## In_P point defect near the interface of a coherent In$_{0.5}$Ga$_{0.5}$As epilayer on InP(001), 8.1 Å from the interface 1 plane, in InP, coordinated to 4 In
HSE06 hybrid DFT results
remark: one site in one model; this method missed its lab check
one third of the trace of the 115In hyperfine tensor A, atom with the most spin, charge state +1: -185.5 MHz